Computed values

1. Hf3ZrB4 in Cm: optB86b-vdW average DOS within approximately ±0.4 eV of the Fermi level 0.570 states/eV per atom
2. Ba3Pd3Zn3GaSi2 in Cm, No. 8: DFT-r2SCAN average DOS within approximately ±0.4 eV of the Fermi level 0.535 states/eV per atom, largest normal-mode wavenumber at the simulation cell's Brillouin-zone center 308.0 cm-1
3. SnPbSi2Te6 in P312: r2SCAN+rVV10+SOC average DOS within approximately ±0.4 eV of the Fermi level 0.323 states/eV per atom
4. ZrPtSe2Te2 in Cm: r2SCAN+D3(BJ) average DOS within approximately ±0.4 eV of the Fermi level 0.202 states/eV per atom, largest normal-mode wavenumber at the simulation cell's Brillouin-zone center 242.8 cm-1
5. TiW3Si8 in Pmmm, No. 47: DFT-r2SCAN average DOS within approximately ±0.4 eV of the Fermi level 0.225 states/eV per atom
6. Cu3Au-type Pt3In: r2SCAN+SOC average DOS within approximately ±0.4 eV of the Fermi level 0.656 states/eV per atom
7. InScO2 in C2/m, No. 12: DFT (LDA) average DOS within approximately ±0.4 eV of the Fermi level 0.303 states/eV per atom
8. La2Au in Immm: DFT-PBEsol average DOS within approximately ±0.4 eV of the Fermi level 1.425 states/eV per atom, largest normal-mode wavenumber at the simulation cell's Brillouin-zone center 107.6 cm-1, polarization-averaged intraband plasma energy 3.911 eV, ρ0λ averaged over transport directions 12.61 10⁻¹⁶ Ω m²